DFT results

DFT (r2SCAN) gives Hf2CS MAX phase a twice the first moment of the Eliashberg function α²F(ω) in r2SCAN of 224 meV² and an Allen-Dynes logarithmic average frequency ωln calculated with the r2SCAN functional of 25.1 meV.